Simulation summary

[r²SCAN ΔSCF on r²SCAN+rVV10 geometries] bare monoclinic HfO2(001), surface O atom (bonded to 4 Hf; 2.8 Å below the adsorbate-free surface's top heavy atom) beside reacted SiH(NMe2)3 (split into C4H13N2Si (on Hf and O) and C2H6N (on Hf)), coverage 0.95 per nm² (remark: its lab check passed, but had no case like this; the surface is metastable, as it has a lower form; other products may be lower): binding energy Eb of the oxygen 1s level with respect to the vacuum level of the surface without adsorbates (calibrated to one measured line) = 536.10 eV, binding energy offset of the oxygen 1s photoemission peak from the substrate's own peak = 0.05 eV, ΔBE_initial(O 1s) vs. substrate peak = 0.06 eV, O 1s XPS shift due to final-state effects, measured from the substrate's own peak = -0.01 eV
[r²SCAN ΔSCF on r²SCAN+rVV10 geometries] α-cristobalite SiO2(101) surface with 4.9 single silanol groups per nm², surface O atom (bonded to Si, and to Al of the adsorbate; 0.4 Å below the adsorbate-free surface's top heavy atom) beside the adsorbed product of the step O-AlH2(NMe3)* + O3 → O-AlH(NMe3)(OOOH)* (earlier: AlH3(NMe3) binds at O-H and loses H as H2), coverage 0.61 per nm² (remark: its lab check passed, but had no case like this; the product may have lower forms): binding energy Eb of the oxygen 1s level with respect to the vacuum level of the surface without adsorbates (calibrated to one measured line) = 537.13 eV, binding energy offset of the oxygen 1s photoemission peak from the substrate's own peak = -0.84 eV, ΔBE_initial(O 1s) vs. substrate peak = -0.68 eV, O 1s XPS shift due to final-state effects, measured from the substrate's own peak = -0.16 eV